optB88-vdW//rev-vdW-DF2 gives the reaction 2 NH* → NH2* + N* on Mo/N-terminated β-Mo2N(001) (remark: the same calculation in rev-vdW-DF2 missed its lab check; a much lower path may exist) an activation energy relative to the separately adsorbed reactants of 2.06 eV. LAK on r2SCAN geometries gives a Zn atom (bonded to 5 O; 3.85 Å from the defect) at an O vacancy (charge 0; the missing O was bonded to 2 In and 1 Zn; nearest metals Zn at 1.7 Å, In at 1.8 Å, In at 2.3 Å, Ga at 3.2 Å and Ga at 3.2 Å) in amorphous InGaZnO4 (cooled at 270 K/ps) (remark: such values missed their lab check; a learned potential made the glass) a C_Q(⁶⁷Zn) of 35.3 MHz.